| compound | space group | case | method | remark | result |
|---|---|---|---|---|---|
| bare Ru(0001) | - | (cyclopentadienyl)tris(dimethylamido)hafnium adsorbed on a full inhibitor layer of trimethoxy(propyl)silane (bound by Si(nPr)(OMe)3 → SiC6H15O3* + ½ H2; 1.9 per nm²), less one molecule per cell,, 1.57 nm² cell | transition-state theory on rev-vdW-DF2//r2SCAN+rVV10 | not checked against measurements; with estimated vibrations | Arrhenius activation energy of molecular desorption (250 °C) 1.81 eV; log10 of the rate constant of molecular desorption in s⁻¹ (150 °C) 2.3; log10 of the rate constant of molecular desorption in s⁻¹ (250 °C) 6.4; log10 of the rate constant of molecular desorption in s⁻¹ (350 °C) 9.2 |
| solid Zr(C9H19O4Si2)2(OSiMe3)2 (C9H19O4Si2 has SMILES C[Si](C)(C)OC(=O)C=C([O-])O[Si](C)(C)C) | - | molecular crystal, space group C2/c, 2 formula units per primitive cell | r2SCAN-D4//rev-vdW-DF2 | the same calculation in rev-vdW-DF2 missed its lab check on differences between like compounds; melting and decomposition are ignored; this method overstates metal-organics' vapor pressures, on average over tenfold; the volume may be wrong, to judge by measurements | log10 of the vapor pressure in Pa (25 °C) -1.7; log10 of the vapor pressure in Pa (75 °C) 1.8; log10 of the vapor pressure in Pa (125 °C) 4.5; log10 of the vapor pressure in Pa (175 °C) 6.5; sublimation temperature at a vapor pressure of 1 Torr 353 K |
| the reactant complex of the gas-phase ligand exchange MoO2F2 + Al(C2H5)3 → MoO2(C2H5)F + Al(C2H5)2F | - | singlet | ωB97X-D3(BJ) | - | entropy at 298 K and 1 bar relative to the separated reactants -193.1 J/(mol K); O-Al distance (additional bond between the two reactants) 1.95 Å; O-Al Mayer bond order (additional bond between the two reactants) 0.46; total Hirshfeld charge on the first reactant's atoms 0.08 e |
| vacant O site near the boundary between non-crystalline Hf0.5Zr0.5O2 and non-crystalline SiO2 | - | 5.6 Å into the amorphous Hf0.5Zr0.5O2 from interface 1, at a site bonded to 3 Zr | TASK | one site in one model; the glass itself may hold the carrier; not converged with the cell's size; the same calculation in HSE06 missed its lab check | transition level above valence band of amorphous Hf0.5Zr0.5O2 (0/-1) 4.12 eV; transition level above valence band of amorphous Hf0.5Zr0.5O2 (-1/-2) 4.33 eV |
| •Si≡C3 defect near the SiO2/4H-SiC(1-100) interface | - | 0.3 Å into the 4H-SiC from interface 2, total charge 0, reaction: Si• + H2 → Si-H + H | HSE06 | one path at one site in one model; the end is hardly a minimum; this method missed its lab check | energy of the final state relative to the neutral dangling bond alone and H2 in the gas 0.91 eV |
| HfO2 (hafnium oxide) | - | struck O lattice atom, monoclinic baddeleyite structure, axes a < b < c, β = 99°, bonded to 4 Hf, 192-atom cell at 0 K, kicked about 3° off [001], 50° from pointing at a bonded neighbour, on a line that passes 0.2 Å from the O atom 2.6 Å ahead, one trajectory after a recoil of 20.6 eV | r2SCAN molecular dynamics | - | number of vacant Hf sites left 0.00; number of vacant O sites left 1; number of atoms left out of place (interstitial, shifted or on another element's site) 1; number of atoms that took a like atom's site 2; final distance of the struck atom from its site 2.5 Å |
| methylated amorphous SiO2 (a model of SiOCH), with 2.8 Si-CH3 and 1.4 OH per nm² | - | reaction OH* + PhCOOH → C7H5O2* + H2O (PhCOOH = benzoic acid), 1.45 nm² cell, gas at 10 Pa | transition-state theory on rev-vdW-DF2//r2SCAN+rVV10 | this method missed its lab check on sticking probabilities; one patch of a glass that a learned potential made; the slab may have a lower form | Arrhenius activation energy of the reaction from the adsorbed state (250 °C) 1.03 eV; log10 of the rate constant of the reaction from the adsorbed state in s⁻¹ (250 °C) 2.5; log10 of the reverse rate constant in s⁻¹ (250 °C) 4.2; log10 of the reaction probability per collision (250 °C) -8.7 |
| AlN (aluminum nitride) | - | H substituting for N (H_N), charge -1, 1 unpaired electron, H relaxed off the site, like an interstitial beside a vacancy | HSE06 | from a small supercell, whose images affect the defect strongly; rough, as a distortion around the defect is nearly unstable | on-site force constant of H (softest direction) 3.4 eV/Å²; on-site force constant of H (intermediate direction) 4.2 eV/Å²; on-site force constant of H (stiffest direction) 8.5 eV/Å² |
| gaseous AlHF⁻ | - | anion of: fluorohydridoaluminium | ωB97M-V//ωB97X-D3(BJ) | - | ground-state spin multiplicity 1 |
| InGaZnO4 in the amorphous phase | - | Ga atom (bonded to 5 O; 3.08 Å from the defect) at interstitial H (charge +1; as a hydroxyl; nearest metals Ga at 2.5 Å, In at 2.7 Å, In at 2.8 Å, Ga at 3.1 Å and In at 3.1 Å) | LAK on r2SCAN geometries | such values missed their lab check; a learned potential made the glass; the sign means little, as η is near 1 | quadrupole coupling C_Q of ⁷¹Ga -11.6 MHz |
| Ge(100)-p(2×2) + 6.3 HBr/nm², adsorbed on the bare buckled-dimer surface | - | 1.28 nm² cell | r2SCAN+rVV10 | a rebuilt layer, which a real surface needn't reach | mean Bader charge before the modification (lifted surface Ge bonded to 1 Br and 2 H of the added atoms) 0.03 e; mean Bader charge after the modification (lifted surface Ge bonded to 1 Br and 2 H of the added atoms) 1.10 e |
| amorphous Al2O3 with 7.2 OH per 100 Å² of surface | - | reaction Mo(C6H6)2 → Mo(C6H6)* + C6H6 at a full inhibitor layer of bis(dimethylamino)dimethylsilane (bound by SiMe2(NMe2)2 + H* → SiC4H12N* + C2H7N; 1.8 per nm²), 1.11 nm² cell, gas at 10 Pa | transition-state theory on r2SCAN+rVV10 | not checked against measurements; from a constrained structure, not a true saddle; one patch of a glass that a learned potential made; the slab has a lower form; with estimated vibrations | log10 of the prefactor of the reaction from the adsorbed state in s⁻¹ (250 °C) 13.5; log10 of the rate constant of the reaction from the adsorbed state in s⁻¹ (250 °C) -2.2 |
| amorphous In-Ga-Zn oxide (In:Ga:Zn = 5:1:6) | - | In atom (neighbours O at 2.09, 2.19, 2.26 and 2.30 Å; nearest metal Zn at 2.90 Å; 1.79 Å from the defect) with the most spin in its sphere at an O vacancy holding one H (charge 0; as H on metal; the missing O was bonded to 2 In and 2 Zn; nearest metals In at 1.8 Å, In at 2.0 Å, In at 2.5 Å, Zn at 2.5 Å and Zn at 2.8 Å) | LAK on r2SCAN geometries | not checked against measurements; a learned potential made the glass; it may ionize in a larger cell; the isotropic part lacks core polarization; this form is never the stable one in HSE06 | isotropic ¹¹⁵In hyperfine coupling 2630 MHz; principal ¹¹⁵In hyperfine value (smallest in size) 2557 MHz; principal ¹¹⁵In hyperfine value (middle in size) 2564 MHz; principal ¹¹⁵In hyperfine value (largest in size) 2770 MHz |
| Al | Fm-3m, no. 225 | W_Al-N_i pair, 108-site supercell | r2SCAN | not checked against measurements; the interaction reaches far, so further shells and periodic images may matter; may not be converged with the k-mesh; only an order of magnitude, with no vibrational entropy | log10 of the equilibrium pairing constant (the pairs' concentration over the product of the lone atoms', all per host atom, in dilute solution at 100 °C) 2.6; log10 of the equilibrium pairing constant (the pairs' concentration over the product of the lone atoms', all per host atom, in dilute solution at 400 °C) 1.9 |
| gaseous Al(acnac)3 | - | acnac: 4-methylamino-3-penten-2-onato | PBE0-D3(BJ) | - | shortest Al-N distance (centre to ligand) 2.009 Å; longest Al-N distance (centre to ligand) 2.019 Å; shortest Al-O distance (centre to ligand) 1.869 Å; longest Al-O distance (centre to ligand) 1.886 Å; intrinsic atomic orbital charge on the central Al 1.18 e; Bader charge on the central Al 2.56 e |
| ZnO (zinc oxide) | - | He diffusing interstitially, path: the lowest for long-range travel along one line, charge 0 | PBEsol | not checked against measurements | migration barrier 0.88 eV; migration volume (positive if pressure raises the barrier) 1.8 Å³; slope of the migration barrier with tensile biaxial strain in the (001) plane -67 meV/%; slope of the migration barrier with tensile strain under uniaxial stress along [100] -18 meV/% |
| reaction TiBr4* + Si* → TiBr3* + SiBr* on Si/Ti-terminated C54-TiSi2(131) (axes a < b < c) | - | - | harmonic transition-state theory on RPBE//rev-vdW-DF2 | - | log10 of the forward rate constant in s⁻¹ (200 °C, per site at unit coverages) 1.4; log10 of the forward rate constant in s⁻¹ (300 °C, per site at unit coverages) 3.4; log10 of the forward rate constant in s⁻¹ (400 °C, per site at unit coverages) 4.8; log10 of the backward rate constant in s⁻¹ (300 °C, per site at unit coverages) 4.5 |
| reaction Rh(Me-amd)* → Rh* + Me-amd* on Si-terminated MnP-type RhSi(011) (axes b < a < c) | - | Me-amd: N,N'-dimethylacetamidinate | optB88-vdW//rev-vdW-DF2 | the same calculation in rev-vdW-DF2 missed its lab check | activation barrier from the adsorbed reactant 0.71 eV |
| monoclinic Ga2O3 | - | C interstitial (C_i), net spin 1 μB at charge +1 and 0 μB at charge 0, in a metastable form at charge +1 | HISS + one-dimensional multiphonon theory with HSE06 coupling | one charge is never the lowest (negative U); other routes probably dominate; such values missed their lab check badly, and real capture can be far faster | direct multiphonon capture cross-section at 300 K (electron capture at charge +1) 7.7e-17 cm² |
| the gas-phase reaction GeCl3(NSi2H6) → GeCl3 + NSi2H6 | - | NSi2H6: disilylamido | CCSD(T)//PBE0-D3(BJ) | not checked against measurements | bond dissociation enthalpy at 298 K 391.0 kJ/mol |
| reaction Si(CH3)(N(C(CH3)(NCH3))(CH3))* → SiN(C(CH3)(NCH3))(CH3)* + CH3* on Co(0001) | - | - | rev-vdW-DF2 | this method missed its lab check | activation barrier from the adsorbed reactant 1.25 eV |
| [Ru(C6H5O7)(OH)(H2O)2]⁻ dissolved in water | - | octahedral, doublet, ligand bound by 1 alcohol O and 2 carboxyl O, protonated at carboxyl O; ligand, in any protonation state: citrate | B3LYP-D4/C-PCM with 12 explicit outer waters | - | mean bond length from Ru to the ligand's alcohol O 1.977 Å; mean bond length from Ru to the ligand's carboxyl O 2.064 Å; mean bond length from Ru to hydroxide 1.986 Å; mean bond length from Ru to water 2.116 Å; number of hydrogen bonds donated to the outer waters 4; number of hydrogen bonds accepted from the outer waters 7 |
| the Σ13 (31-40)[0001] symmetric tilt grain boundary in hcp Ti | - | - | r2SCAN | not checked against measurements | work of cleaving the perfect crystal on the boundary's planes 4.10 J/m² |
| amorphous In-Ga-Zn oxide (In:Ga:Zn = 1:1:2) | - | Ga atom (bonded to 5 O; 3.97 Å from the defect) at an O vacancy (charge +2; the missing O was bonded to 1 In, 1 Ga and 2 Zn; nearest metals Zn at 1.7 Å, In at 2.3 Å, Ga at 2.5 Å, Zn at 3.1 Å and Zn at 3.3 Å) | HSE06 on r2SCAN geometries | such values missed their lab check; a learned potential made the glass; includes a lasting rearrangement of the glass | quadrupole coupling C_Q of ⁷¹Ga -11.4 MHz |